DFT results

compound  symmetry  system  theory  remark  formation energy from the elements [eV/atom]  experimental value
O$_{9}$PbSr$_{3}$Ti$_{2}$  P4/mmm  -  LDA  doubtful: it includes the strain energy of another functional's geometry  -2.98  -
Fe$_{9}$Lu$_{2}$Ni$_{3}$Sb$_{7}$  P$\bar{6}$  -  PBE  -  -0.06  -
GaInNSb  P3m1  -  PET-OMAD-S (machine-learned potential)  -  -0.02  -
Al$_{2}$Ga$_{2}$N$_{3}$P  Pm  -  PBE+D3(BJ)  doubtful: it includes the strain energy of another functional's geometry  -0.71  -
N$_{8}$Si$_{3}$Zr$_{3}$  R3  -  LDA  doubtful: it includes the strain energy of another functional's geometry  -1.68  -
ordered Ge$_{0.75}$Si$_{0.25}$  R3m  -  r2SCAN  -  0.01  -
C$_{2}$SiTi  P3m1  P3m1-ordered, unlike-pair fraction 12%  PBEsol  -  -0.14  -
In2Ga2SeTe3  Pmm2  -  r2SCAN  -  -0.32  -
O$_{6}$SbSr$_{2}$V  P4/mmm  -  PBEsol  -  -2.45  -
zincblende AgCl  -  -  PET-OMat-S (machine-learned potential)  -  -0.59  AgCl (Fm-3m): formation enthalpy -127.1 kJ/mol (298 K)
Bi$_{4}$Se$_{3}$  R$\bar{3}$m  -  PET-OMat-S (machine-learned potential)  -  -0.25  -
LaTiSc2O6  R32  -  PBEsol  -  -3.25  -
Ga$_{3}$P$_{2}$Sb  P3m1  -  LDA  -  -0.24  -
Ag8O3S  P-42m  -  PBEsol  -  -0.06  -
AlBa$_{2}$OsS$_{6}$  Fm$\bar{3}$m  -  TPSS  -  -1.01  -
ordered Al$_{0.5}$Ga$_{0.5}$N  P3m1  -  SCAN  doubtful: it includes the strain energy of another functional's geometry  -1.09  -